First-principles data

According to HSE06 hybrid DFT, MgC2S2O6F6 (R-3) has a computed Eg of 9.0 eV.

According to HSE06 hybrid DFT, BaSr4O5 (C2/m) has a computed Eg of 4.4 eV.

According to r2SCAN meta-GGA, ScFe4As12 (Im-3) has a computed Eg of 0.0 eV.

According to HSE06 hybrid DFT, Mg(HSO4)2 (P21/c) has a computed Eg of 8.0 eV.

At the HSE06 hybrid DFT level, SrLu2O4 (Fd-3m) shows a computed Eg of 4.9 eV.

At the HSE06 hybrid DFT level, HfTaN2 (Pbcm) shows a computed Eg of 0.0 eV.

According to HSE06 hybrid DFT, Nd2O2Se (P-3m1) (remark: 4f levels left out) has a computed Eg of 3.1 eV.

According to HSE06 hybrid DFT, Cs2GeF4 (P2_1/m) has a computed Eg of 5.8 eV.

At the HSE06 hybrid DFT level, CsNiH3 (P6_3/mmc) shows a computed Eg of 3.0 eV.

According to HSE06 hybrid DFT, K2CaPuO6 (Fm-3m) has a computed Eg of 2.5 eV.

According to HSE06 hybrid DFT, Cs3Ag2I2Br3 (I4/mmm) has a computed Eg of 2.1 eV.

At the HSE06 hybrid DFT level, Tl3AgF6 (C2/m) shows a computed Eg of 3.5 eV.

According to HSE06 hybrid DFT, beta1-K2ThF6 has a computed Eg of 8.9 eV.

According to HSE06 hybrid DFT, CdZnO2 (I-42d) has a computed Eg of 1.4 eV.

According to HSE06 hybrid DFT, Li2NH (Pnma) has a computed Eg of 3.8 eV.

At the r2SCAN meta-GGA level, Na2LiPS4 (I-42m) shows a computed Eg of 2.7 eV.

According to r2SCAN meta-GGA, HfCo2Au (P4/mmm) has a computed Eg of 0.0 eV.

At the HSE06 hybrid DFT level, Ba8RhP3Cl4 (R-3m) shows a computed Eg of 1.9 eV.

At the HSE06 hybrid DFT level, Cs2KLiSe2 (Ibam) shows a computed Eg of 3.1 eV.

According to r2SCAN meta-GGA, LaY2Mg3 (P4/mmm) has a computed Eg of 0.0 eV.

At the HSE06 hybrid DFT level, Ca3InSb3 (Pnma) shows a computed Eg of 0.6 eV.

According to r2SCAN meta-GGA, Ti2RhPd (I4/mmm) has a computed Eg of 0.0 eV.

At the HSE06 hybrid DFT level, Li2BeBr4 (I-42m) shows a computed Eg of 6.2 eV.

At the HSE06 hybrid DFT level, RbBBr4 (Pmn2_1) shows a computed Eg of 5.9 eV.